Calculations on Na4P2S6 (C2/m) with r2SCAN meta-GGA yield a one-dimensional r.m.s. amplitude of vibration of sodium atoms at 0 K of 0.075 angstrom, a one-dimensional r.m.s. amplitude of vibration of phosphorus atoms at 0 K of 0.048 angstrom and a one-dimensional r.m.s. amplitude of vibration of sulfur atoms at 0 K of 0.059 angstrom.
With r2SCAN+U, we obtain for tetragonal WV2O6 (P4_2/mnm, no. 136) (at 300 K) a lattice contribution to the thermal conductivity of 10 W/(m K), a κ_L (isotopically pure) of 10 W/(m K), a lattice contribution to the thermal conductivity with 100 nm grains of 6.8 W/(m K), a lattice heat diffusivity of 3.6 mm²/s, an isochoric heat capacity per unit volume of 2.91 MJ/(m³ K) and a specific-heat-weighted anharmonic phonon linewidth in percent of frequency of 1.9.
Calculations on mobile electrons in monoclinic osmium disilicide (C2/m, no. 12) with r2SCAN+SOC (remark: The undoped crystal's own electrons and holes change the coefficient by 10 μV/K or more up to 10²⁰ per cm³ at 300 K, up to 10²⁰ at 600 K and up to 10²¹ at 900 K, and the second set's often at heavier doping and lower temperature too. Those values, of which some even have their sign reversed, hang on the overlap, and on giving electrons and holes the same relaxation time. HSE06 gives these bands a gap of 0.24 eV) yield a (S²σ/τ)_max at room temperature of 5.0 ×10¹⁰ W/(m K² s), a (S²σ/τ)_max at T = 600 K of 15 ×10¹⁰ W/(m K² s) and a (S²σ/τ)_max at T = 900 K of 19 ×10¹⁰ W/(m K² s).
With r2SCAN meta-GGA, we obtain for orthorhombic BaTeS2 (Imm2, no. 44) a n (E ∥ a) of 2.273, a refractive index for polarisation parallel to the b-axis of 2.572 and a refractive index for light polarized along the c axis of 2.324.
With r2SCAN meta-GGA, we obtain for orthorhombic Sn2CuBa (Cmcm, no. 63) a phonon energy at 50% accumulation of the 77 K electrical resistivity of 8.5 meV.
With HSE06 hybrid DFT, we obtain for mobile electrons in cubic PrBa2SbO6 (Fm-3m, no. 225) a max. power factor/τ (Seebeck magnitude ≥ 100 μV/K, T = 300 K) of 2.5 ×10¹⁰ W/(m K² s) and a max. power factor/τ (Seebeck magnitude ≥ 100 μV/K, T = 600 K) of 27 ×10¹⁰ W/(m K² s).
With r2SCAN and r2SCAN+rVV10, we obtain for tetragonal cadmium indium selenide (P-42m, no. 111) (remark: signs depend on the cell's orientation) a linear electrooptic coefficient r63 (electronic only) of -3.38 pm/V and a linear electrooptic coefficient r41 (electronic only) of -3.45 pm/V.
With r2SCAN+rVV10, we obtain for tetragonal thallium gallium telluride (I4/mcm, no. 140) (remark: without LO-TO splitting) a highest Γ-point phonon frequency of 227 cm-1.